Calculated properties

At the HSE06 on r²SCAN geometries level, an O atom (bonded to 1 In and 2 Ga; 2.97 Å from the defect) at interstitial H (charge +1; as a hydroxyl; nearest metals Zn at 2.4 Å, Zn at 2.5 Å, In at 2.5 Å, Ga at 2.7 Å and In at 2.7 Å) in amorphous In-Ga-Zn oxide (In:Ga:Zn = 2:1:3) (remark: such values missed their lab check; a learned potential made the glass; includes a lasting rearrangement of the glass) shows a nuclear quadrupole coupling constant C_Q of ¹⁷O of 5.16 MHz.
According to r²SCAN+rVV10 on r²SCAN geometries, brittle cleavage parallel to the (001) crystallographic plane of ZrAl$_3$ (#139) (D0₂₃ structure, cleaved between planes 2.14 Å apart, 1 Al per cell outermost on one face and 2 Al per cell on the other) (remark: not checked against measurements; r2SCAN probably overstates the clean faces' magnetism) has a relaxed W$_{sep}$ (1×1 cell, total for the two surfaces) of 3.73 J m⁻², a rigid decohesion energy (sum over both surfaces, no relaxation) of 3.80 J m⁻² and a σ$_{max}$ of the rigid traction–separation curve (estimated at the r²SCAN peak position) of 21.8 GPa.
According to PBE0-D3(BJ)/SMD//B3LYP-D4 with no outer waters, the aqueous conversion of [Co(C10H12N2O8)]⁻ (octahedral, singlet, ligand bound by 2 amine N and 4 carboxyl O) to [Co(C10H12N2O8)(H2O)]⁻ (octahedral, singlet, ligand bound by 2 amine N and 3 carboxyl O) (balanced by liquid water; ligand, in any protonation state: ethylenediaminetetraacetate) (remark: not checked against measurements) has a standard ΔG at 25 °C of 29.0 kJ/mol.
At the level of a mean-field microkinetic model on RPBE//rev-vdW-DF2 (worse than guessing on published processes), thermal ALD of ScSi on Sc/Si-terminated ScSi(010) (axes c < a < b) from ScCp3, then SiH3CH3 (doses: 10 Pa for 2 s then 100 Pa for 10 s, with 5 s purges) (remark: this model missed its lab check; the model has no silicide that is richer in Si; the precursor already loosens a ligand as it lands; the model has no sink for the precursor's carbon, so any that stays limits growth; no growth of ScSi, with solid SiC favoured; that may be false, as this functional puts deposition too far uphill) shows a net growth per cycle (GPC) of Sc at 100 °C of 0.00 atoms/nm², a net growth per cycle (GPC) of Sc at 200 °C of 0.00 atoms/nm², a net growth per cycle (GPC) of Sc at 300 °C of 0.00 atoms/nm² and a net growth per cycle (GPC) of Sc at 400 °C of 0.00 atoms/nm².
At the r²SCAN+rVV10 level, one Kr atom in Nb$_2$O$_5$ (amorphous) (at one cell's bottleneck, in a ring of 6 Nb and 6 O atoms, centred 1.84 Å from the nearest atom of the undisturbed glass, closest contact Kr to O 2.70 Å) (remark: a learned potential made the glass) shows a hop length d over the migration barrier of 5.3 Å, a Δr$_{max}$ of the glass atoms (initial to final state of the jump) of 0.6 Å, a single-hop migration barrier from the shallower site (coarser settings) of 1.87 eV and a barrier height of that single hop above the lower of its two minima, at coarser numerical settings of 2.13 eV.
At the LDA on PBEsol geometries level, randomly distributed Ga_Rh substitutional defects in Rh (#225) (concentration of 2.9 per 100 host sites) shows a N(E$_F$) of 1.2 states/(eV atom).
According to r²SCAN with a full core hole, an O atom (of a hydroxyl; neighbours Zn at 2.06 Å (which has 4 O), Zn at 2.14 Å (5 O), Ga at 2.15 Å (5 O); H at 0.970 Å; 0.97 Å from the defect) at interstitial H (charge +1; as a hydroxyl; nearest metals Zn at 2.5 Å, Zn at 2.5 Å, Ga at 2.7 Å, Zn at 2.9 Å and Zn at 3.3 Å) in amorphous gallium-zinc oxide (1:5 Ga:Zn) (broadened by 1 eV, energy scale aligned to the experimental peak of ZnO) (remark: not checked against measurements; a learned potential made the glass) has an O K-edge absorption cross section at the 1st of 2 peaks of 1.33 Mb and a cross section at the 2nd of 2 maxima in the O K-edge NEXAFS of 0.83 Mb.
According to harmonic transition-state theory on RPBE//rev-vdW-DF2, CH$_3$CH$_2$CH$_2$* dissociation to CH$_3$CHCH$_2$* and H* on C54-phase TiSi$_2$(131) with mixed Si/Ti termination (indexed with a < b < c) has a decadic logarithm of the forward rate coefficient in s⁻¹ at 200 °C of 8.1, a decadic logarithm of the forward rate coefficient in s⁻¹ at 300 °C of 9.2, a decadic logarithm of the forward rate coefficient in s⁻¹ at 400 °C of 9.9 and a lg(k$_{rev}$/s⁻¹) at 300 °C, site-normalised, unit coverages of 10.9.